crystal, space group, system, method, remark, result
monoclinic Ba₅Cd₂Sb₄O₂, No. 12, hole carriers, r2SCAN + spin-orbit coupling, "The undoped crystal's own electrons and holes change the coefficient by 10 μV/K or more up to 10¹⁸ per cm³ at 300 K, up to 10²⁰ at 600 K and up to 10²⁰ at 900 K, and the second set's often at heavier doping and lower temperature too. Those values, of which some even have their sign reversed, hang on the gap, and on giving electrons and holes the same relaxation time. r2SCAN usually makes a gap too narrow. HSE06 gives these bands a gap of 0.37 eV", thermopower at 600 K for a doping level of 1e+18 cm⁻³ -65 μV/K; thermopower at 600 K for a doping level of 1e+19 cm⁻³ 31 μV/K; thermopower at 600 K for a doping level of 1e+20 cm⁻³ 143 μV/K; thermopower at 600 K for a doping level of 1e+21 cm⁻³ 53 μV/K
triclinic RuMo₂Se₄, No. 2, mobile electrons, HSE06 + spin-orbit coupling, -, thermopower at room temperature for a doping level of 1e+18 cm⁻³ -480 μV/K; thermopower at room temperature for a doping level of 1e+19 cm⁻³ -288 μV/K; thermopower at room temperature for a doping level of 1e+20 cm⁻³ -131 μV/K; thermopower at room temperature for a doping level of 1e+21 cm⁻³ -56 μV/K
K2LiVO4, C2/m, -, DFT (r2SCAN), -, shortest V–O distance 1.71 Å; shortest Li–O distance 1.94 Å; shortest K–O distance 2.63 Å
tetragonal CuMg₂GaSe₄, No. 121, -, DFT (r2SCAN), -, volume 24 Å3/atom